Calculated properties

W2STe3 (P-3m1), Nb substituting for W (next to 6 Te), 8.33% Nb by vdW-DF2 (remark: doubtful) -> net spin moment of the cell 0.208 μB, largest spin moment on one atom 0.045 μB